Calculated properties

V_O defect in the interface region of a-Y2O3 on a-SiO2, 0.7 Å into the amorphous Y2O3 from interface 1, total charge +1, reaction: H in the O vacancy → the vacancy + H on a nearby anion
functional: r2SCAN + transition-state theory with a kT/h prefactor
remark: one path at one site in one model; the products have a lower arrangement; not checked against measurements
log10 of the zero-point-corrected reverse rate per second (at 125 °C): 4.4
log10 of the zero-point-corrected reverse rate per second (at 400 °C): 8.1

near-interface N dangling bond with mixed back bonds (two Si, one Ga) for Si3N4 on polar-oriented Al0.25Ga0.75N, 1.1 Å into the amorphous Si3N4 from interface 1, the metal face, (0001), of Al0.25Ga0.75N against Si3N4, total charge 0, reaction: N-H + H′2 → N-H′ + HH′
functional: HISS + transition-state theory with a kT/h prefactor
remark: one path at one site in one model; an end point may not be fully relaxed; more than one step, with one saddle converged; not checked against measurements
log10 of the zero-point-corrected reverse rate per second (at 125 °C): -12.4
log10 of the zero-point-corrected reverse rate per second (at 400 °C): -1.9

V_O defect in the interface region of a-HfO2 on a-InGa3Zn2O8, 0.7 Å into the amorphous InGa3Zn2O8 from interface 1, total charge 0, reaction: the O vacancy + H2 → 2 H on its cations
functional: r2SCAN + transition-state theory with a kT/h prefactor
remark: one path at one site in one model; an end point may not be fully relaxed; more than one step, with one saddle converged; the products have a lower arrangement; not checked against measurements
log10 of the zero-point-corrected reverse rate per second (at 125 °C): 9.1
log10 of the zero-point-corrected reverse rate per second (at 400 °C): 10.9

near-interface Si dangling bond (back bonds: 2 Si, 1 O) in a HfO2/SiO2/Si(001) stack, 0.5 Å into the Si from interface 4, the lower (001) face of Si against SiO2, total charge 0, reaction: Si-H + H2S → Si-SH + H2
functional: HISS + transition-state theory with a kT/h prefactor
remark: one path at one site in one model; the products have a lower arrangement; not checked against measurements
log10 of the zero-point-corrected reverse rate per second (at 125 °C): -1.5
log10 of the zero-point-corrected reverse rate per second (at 400 °C): 4.6

an O vacancy near the interface of amorphous HfO2 on amorphous InGaZn4O7, 1.8 Å into the amorphous HfO2 from interface 2, total charge +2, reaction: H in the O vacancy + H on a nearby anion → the vacancy + H2
functional: HSE06 + transition-state theory with a kT/h prefactor
remark: one path at one site in one model; the products have a lower arrangement; not checked against measurements
log10 of the zero-point-corrected reverse rate per second (at 125 °C): 5.8
log10 of the zero-point-corrected reverse rate per second (at 400 °C): 8.9

Si DB (back bonds: 2 Ge, 1 O) near the HfO2/SiO2/Si0.75Ge0.25(001) interface (Si0.75Ge0.25 pseudomorphic to Si), 0.4 Å into the Si0.75Ge0.25 from interface 4, the lower (001) face of Si0.75Ge0.25 against SiO2, total charge 0, reaction: Si-H + H′2 → Si-H′ + HH′
functional: HISS + transition-state theory with a kT/h prefactor
remark: one path at one site in one model; the same calculation in HSE06 missed its lab check
log10 of the zero-point-corrected reverse rate per second (at 125 °C): -18.4
log10 of the zero-point-corrected reverse rate per second (at 400 °C): -5.4

threefold-coordinated Ga with a dangling bond, bonded to two As and one O, near the interface of Al2O3 on the cation-terminated In0.5Ga0.5As(001) surface, 0.5 Å into the In0.5Ga0.5As from interface 1, the upper cation-terminated (001) face of In0.5Ga0.5As against Al2O3, total charge +1, reaction: Ga-H → bare Ga + H in a nearby bond
functional: HSE06 + transition-state theory with a kT/h prefactor
remark: one path at one site in one model; the bonds that change differ from those named; a higher saddle may be missing; not checked against measurements
log10 of the zero-point-corrected reverse rate per second (at 125 °C): 1.2
log10 of the zero-point-corrected reverse rate per second (at 400 °C): 6.2

regular Si-O bond near the interface of SiO2 on Si(001), 0.7 Å into the amorphous SiO2 from interface 1, total charge 0, reaction: among the atoms of Si-O + H2O, a step that breaks O-H and forms Si-O and O-H
functional: RPBE + transition-state theory with a kT/h prefactor
remark: one path at one site in one model; a more direct path may be much lower; not checked against measurements
log10 of the zero-point-corrected reverse rate per second (at 125 °C): 9.1
log10 of the zero-point-corrected reverse rate per second (at 400 °C): 10.9

a Si dangling bond (backed by three Si) near the interface of Al2O3 on Si(001), 0.9 Å into the Si from interface 1, the upper (001) face of Si against Al2O3, total charge 0, reaction: Si• + H2O → Si-OH + H
functional: LC-ωPBE + transition-state theory with a kT/h prefactor
remark: one path at one site in one model; the bonds that change differ from those named; the released atom ends up bonded, not free; not checked against measurements
log10 of the zero-point-corrected reverse rate per second (at 125 °C): -14.7
log10 of the zero-point-corrected reverse rate per second (at 400 °C): -3.2

Ge dangling-bond defect of the Ge_2O≡Ge type near the interface of GeO2 on Ge(001), 0.9 Å into the Ge from interface 1, total charge 0, reaction: Ge-H + H2O → Ge-OH + H2
functional: r2SCAN+rVV10 + transition-state theory with a kT/h prefactor
remark: one path at one site in one model; an end point may not be fully relaxed; more than one step, with one saddle converged; the products have a lower arrangement; not checked against measurements
log10 of the zero-point-corrected reverse rate per second (at 125 °C): 7.5
log10 of the zero-point-corrected reverse rate per second (at 400 °C): 9.9

•Ge≡Si3 dangling-bond center close to the SiO2/relaxed Si0.75Ge0.25(001) interface, 0.5 Å into the Si0.75Ge0.25 from interface 2, total charge +1, reaction: Ge-H + H in a bond of the channel → bare Ge + H2
functional: HISS + transition-state theory with a kT/h prefactor
remark: one path at one site in one model; the same calculation in HSE06 missed its lab check
log10 of the zero-point-corrected reverse rate per second (at 125 °C): 2.2
log10 of the zero-point-corrected reverse rate per second (at 400 °C): 6.8

V_O defect in the interface region of a-Al2O3 on a-InGa3Zn2O8, 5.1 Å into the amorphous Al2O3 from interface 2, total charge +1, reaction: H in the O vacancy → the vacancy + H on a nearby anion
functional: HISS + transition-state theory with a kT/h prefactor
remark: one path at one site in one model; the products have a lower arrangement; not checked against measurements
log10 of the zero-point-corrected reverse rate per second (at 125 °C): 10.9
log10 of the zero-point-corrected reverse rate per second (at 400 °C): 12.0